Simulation summary

Formula, Space group, System, Method, Result
EuZn5, P6/mmm, 151Eu nuclear gamma resonance (NGR) spectrum, r2SCAN meta-GGA, isomer shift at Eu nuclei (EuF3 standard) -8.2 mm/s; signed quadrupole coupling constant (QCC) of Eu -1.01 mm/s; zz component of the Eu electric-field-gradient tensor in its principal axis system -0.80 ×10²¹ V/m²; electric field gradient asymmetry η at the europium nucleus 0.39
Cs2LiEuI6, Fm-3m, 151Eu nuclear gamma resonance (NGR) spectrum, r2SCAN+rVV10, isomer shift at Eu nuclei (EuF3 standard) -4.3 mm/s
SrEuGeSe4, Ama2, 151Eu nuclear gamma resonance (NGR) spectrum, r2SCAN+rVV10, isomer shift at Eu nuclei (EuF3 standard) -12.7 mm/s; signed quadrupole coupling constant (QCC) of Eu -17.56 mm/s; zz component of the Eu electric-field-gradient tensor in its principal axis system -14.0 ×10²¹ V/m²; electric field gradient asymmetry η at the europium nucleus 0.16
CsEuFeO3, Cmcm, 151Eu Mössbauer spectrum, r2SCAN meta-GGA, isomer shift at Eu nuclei (EuF3 standard) -6.4 mm/s
EuMnRhGe2, I-4m2, 151Eu nuclear gamma resonance (NGR) spectrum, r2SCAN meta-GGA, isomer shift at Eu nuclei (EuF3 standard) -7.9 mm/s; signed quadrupole coupling constant (QCC) of Eu -5.60 mm/s; zz component of the Eu electric-field-gradient tensor in its principal axis system -4.46 ×10²¹ V/m²; electric field gradient asymmetry η at the europium nucleus 0.24
CaEu2TaO6, P21/c, 151Eu nuclear gamma resonance (NGR) spectrum, r2SCAN meta-GGA, isomer shift at Eu nuclei (EuF3 standard) -5.9 mm/s
EuFe2Al8, Pbam, 151Eu nuclear gamma resonance (NGR) spectrum, r2SCAN meta-GGA, isomer shift at Eu nuclei (EuF3 standard) -7.6 mm/s; signed quadrupole coupling constant (QCC) of Eu -10.35 mm/s; zz component of the Eu electric-field-gradient tensor in its principal axis system -8.23 ×10²¹ V/m²; electric field gradient asymmetry η at the europium nucleus 0.42
K2EuI4, Pbam, 151Eu nuclear gamma resonance (NGR) spectrum, r2SCAN+rVV10, isomer shift at Eu nuclei (EuF3 standard) -13.7 mm/s; signed quadrupole coupling constant (QCC) of Eu -6.50 mm/s; zz component of the Eu electric-field-gradient tensor in its principal axis system -5.17 ×10²¹ V/m²; electric field gradient asymmetry η at the europium nucleus 0.71